DFT results

compound & system & theory & remark & result \\
\hline
amorphous HfO2 with 6.7 OH per nm² & reaction [C6H6N]* + HfCpCl3 → Cl* + [C6H6N]Hf(C5H5)Cl2 (HfCpCl3 = trichloro(cyclopentadienyl)hafnium) at a full inhibitor layer of aniline (bound by aniline + OH* → C6H6N* + H2O; 4.2 per nm²), less one molecule per cell,, 1.19 nm² cell & HSE06-D3(BJ)//r2SCAN+rVV10 & not checked against measurements; one patch of a glass that a learned potential made & reaction energy (from the separated reactants to the separated products) 0.29 eV \\
TiN(111), with a full layer of O in the places of the next N, and H on one O in three, carrying the product of O-H* + MoCp2H2 → O-MoH(C5H5)2* + H2 & H2 adsorbed, 0.93 nm² cell & transition-state theory on rev-vdW-DF2//r2SCAN+rVV10 & not checked against measurements; the precursor's own reaction is doubtful; the reference surface relaxed to a lower form & log10 of the rate constant of molecular desorption in s⁻¹ (450 °C) 13.1 \\